CH<sub>4</sub> adsorbate on a bare silicon (100) substrate, p(2×2) buckled-dimer surface (0.85 intact molecules per nm²) was studied in CCSD(T)-corrected RPA+rSE//r2SCAN+rVV10 (remark: this method missed its lab check), where its adsorption energy (negative if bound) equals -0.15 eV.

Within RPBE-D3//r2SCAN+rVV10, HF adsorbed on zinc-blende ZnS(110), with one H2S for each top Zn, a third of them split into SH and H (0.82 intact molecules per nm²) (remark: not checked against measurements; the surface is metastable, as it has a lower form) is found to have an adsorption energy (negative if bound) of -0.45 eV.

the Br adatom on Ru(0001) with 1 ML of fcc-site H (at an adsorbate coverage of 0.99 per square nanometre) was studied in r2SCAN+rVV10 (remark: not checked against measurements; a bond of the surface opens), where its adsorption energy (negative if bound) equals -2.43 eV and its adsorption energy (against half a free Br2 molecule) equals -1.26 eV.

Ti(OiPr)4 adsorbed on bare α-Al2O3(0001) (coverage 0.73 per nm², intact) was studied in HSE06-D3//r2SCAN+rVV10 (remark: not checked against measurements), where its adsorption energy (negative if bound) equals -5.44 eV.

Within RPBE//rev-vdW-DF2, SiH<sub>4</sub> on the (110) surface of tungsten (remark: the same calculation in rev-vdW-DF2 missed its lab check) is found to have an adsorption energy (negative if bound) of -2.10 eV.

W(NtBu)2(NMe2)2 adsorbed on α-quartz SiO2(0001) with 9.7 geminal silanols per nm² (0.70 intact molecules per nm²) was studied in HSE06-D3//r2SCAN+rVV10 (remark: the same calculation in r2SCAN+rVV10 missed its lab check; at best metastable, as a reacted form is lower in r2SCAN+rVV10), where its adsorption energy (negative if bound) equals -0.86 eV.

AlCl3 adsorbed on diamond(100)-(2×1), with one H on each dimer atom (coverage 0.99 per nm², intact) was studied in rev-vdW-DF2//r2SCAN+rVV10 (remark: not checked against measurements; counts from the monomer, though the vapour can be largely dimers), where its adsorption energy (negative if bound) equals -0.39 eV.

Within rev-vdW-DF2, CH2F2 adsorbed on Ir(211) (remark: this method missed its lab check) is found to have an adsorption energy (negative if bound) of -0.28 eV and a formation energy (against HF(g), CH4(g) and H2(g)) of 1.42 eV.

atomic Cl adsorbed on Mo(110) precovered with 8.9 Cl per nm² (1.12 nm² cell) was studied in r2SCAN+rVV10//rev-vdW-DF2 (remark: the same calculation in rev-vdW-DF2 missed its lab check on clean surfaces), where its adsorption energy (negative if bound) equals -3.10 eV and its change in adsorption energy from the clean surface (positive if weaker) equals 1.47 eV.

the HfCl<sub>4</sub>/wurtzite ZnO(10-10) adsorption system, fluorinated surface with 11.9 fluorine atoms/nm² (0.75 intact molecules per nm²) was studied in RPA@PBEsol//r2SCAN+rVV10 (remark: not checked against measurements; the surface is metastable, as it has a lower form; at best metastable, as a reacted form is lower in r2SCAN+rVV10; a bond of the surface opens), where its adsorption energy (negative if bound) equals -1.80 eV.

SiMe3(NMe2) adsorbed on bare GaN(10-10) (coverage 1.01 per nm², intact) was studied in rev-vdW-DF2//r2SCAN+rVV10 (remark: not checked against measurements; at best metastable, as a reacted form is lower in r2SCAN+rVV10), where its adsorption energy (negative if bound) equals -1.51 eV.

Si<sub>2</sub>H<sub>6</sub> on clean C54-TiSi<sub>2</sub>(001) (0.64 intact molecules per nm²) was studied in RPBE (remark: not checked against measurements; may include a relaxation of the slab itself; partly dissociated, with a bond stretched by over 18%; the thin slab distorts; the surface is metastable, as it has a lower form; at best metastable, as a reacted form is lower in r2SCAN+rVV10), where its adsorption energy (negative if bound) equals -0.63 eV.

Si<sub>2</sub>Cl<sub>6</sub> adsorbed on the hydroxylated anatase TiO<sub>2</sub> (001) surface (4.7 terminal OH nm⁻²) (0.78 intact molecules per nm²) was studied in rev-vdW-DF2//r2SCAN+rVV10 (remark: not checked against measurements; the real surface's reconstruction is left out), where its adsorption energy (negative if bound) equals -0.64 eV.

Rh(acac)3 adsorbed on Rh(111) precovered with 3.8 CO per nm² (1.57 nm² cell, acac: acetylacetonate) was studied in optB88-vdW//rev-vdW-DF2 (remark: the same calculation in rev-vdW-DF2 missed its lab check on clean surfaces), where its adsorption energy (negative if bound) equals -3.15 eV and its change in adsorption energy from the clean surface (positive if weaker) equals -0.63 eV.

Within optB88-vdW//rev-vdW-DF2, I2/IrSi(011), Si-terminated, axes b < a < c (remark: the same calculation in rev-vdW-DF2 missed its lab check; some starts fell apart, so it may be short-lived) is found to have an adsorption energy (negative if bound) of -1.10 eV and a formation energy (against HI(g) and H2(g)) of -1.14 eV.

NH(CH3)2 adsorbed on clean Cu(111) (1.14 intact molecules per nm²) was studied in rev-vdW-DF2 (remark: the same calculation in r2SCAN+rVV10 missed its lab check), where its adsorption energy (negative if bound) equals -0.87 eV.

Al(CH3)3 adsorbed on Al/Ni-terminated NiAl(110) precovered with 3.2 CH2CHCH2 per nm² (0.94 nm² cell) was studied in RPBE//rev-vdW-DF2 (remark: the same calculation in rev-vdW-DF2 missed its lab check on clean surfaces), where its adsorption energy (negative if bound) equals 0.91 eV.

CH2CHCCH adsorbed on Si-terminated hexagonal MoSi2(10-11) was studied in rev-vdW-DF2 (remark: this method missed its lab check), where its adsorption energy (negative if bound) equals -3.57 eV and its formation energy (against CH4(g) and H2(g)) equals 3.33 eV.

Within RPBE-D3//r2SCAN+rVV10, hexafluorobutadiene adsorbed on bare monoclinic HfO2(-111) (0.76 intact molecules per nm²) (remark: not checked against measurements; at best metastable, as a reacted form is lower in r2SCAN+rVV10) is found to have an adsorption energy (negative if bound) of -1.08 eV.

HfCp2Cl2 adsorbed on β-Si3N4(0001) with 6.0 NH2 and 6.0 NH per nm² (0.67 intact molecules per nm²) was studied in HSE06-D3//r2SCAN+rVV10 (remark: not checked against measurements), where its adsorption energy (negative if bound) equals -0.88 eV.

N<sub>2</sub>O on the (111) face of fluorinated bixbyite In<sub>2</sub>O<sub>3</sub> with 10.1 F/nm² (0.56 intact molecules per nm²) was studied in rev-vdW-DF2//r2SCAN+rVV10 (remark: not checked against measurements; one of several forms of this termination), where its adsorption energy (negative if bound) equals -0.37 eV.

Al(CH<sub>3</sub>)<sub>3</sub> on the (111) surface of nickel was studied in optB88-vdW//rev-vdW-DF2 (remark: the same calculation in rev-vdW-DF2 missed its lab check; some starts fell apart, so it may be short-lived), where its adsorption energy (negative if bound) equals -1.45 eV and its formation energy (against Al(s), CH4(g) and H2(g)) equals 0.37 eV.

atomic Cl adsorbed on 4H-SiC(0001), with one OH on each top Si atom (coverage 1.02 per nm²) was studied in r2SCAN+rVV10 (remark: not checked against measurements; a self-trapped state could be lower; the gap nearly closes, so it's sensitive to the cell and method; an idealized termination), where its adsorption energy (negative if bound) equals -0.39 eV and its adsorption energy (against half a free Cl2 molecule) equals 0.92 eV.

Within r2SCAN+rVV10//rev-vdW-DF2, CH<sub>4</sub>/CoSi(100) with mixed Co/Si termination (remark: the same calculation in rev-vdW-DF2 missed its lab check; the slab's lower magnetic state isn't used) is found to have an adsorption energy (negative if bound) of -0.30 eV.